Computed values

compound, space group, case, method, remark, substitutional energy [eV]
Ba3NaO9Ru2, P63/mmc, "substitutional Ir on the Ru site (Ir_Ru), sublattice concentration 1/4", DFT-PBEsol, not the ground state; doubtful, 0.49
Ni9Zn2Sb, P4/mmm, "P substituting for Sb, 1 in 4", DFT-r2SCAN, -, -0.49
IrPZr, P31m, "substitutional Ni on the Ir site (Ni_Ir), sublattice concentration 1/9", DFT-HSE06, -, 0.03
Th3P4-type Hf3N4, -, "substitutional Y on the Hf site (Y_Hf), sublattice concentration 1/12", SevenNet-0+D3(BJ) (machine-learned potential), -, 1.42
Hg5S3Se3Zn, P3m1, "substitutional Sb on the Se site (Sb_Se) (site 1 of 3), sublattice concentration 1/9", DFT-r2SCAN, -, 1.38
InCrO2, R-3m, "Mg substituting for In, 1 in 7", DFT-HSE06, -, -0.72
orthorhombic S2Si, -, "substitutional Se on the Si site (Se_Si), sublattice concentration 1/12", SCAN, doubtful: it includes the strain energy of another functional's geometry, 3.94
CdHg3STe3, Amm2, "substitutional Ag on the Cd site (Ag_Cd), sublattice concentration 1/4", DFT-r2SCAN, -, 1.25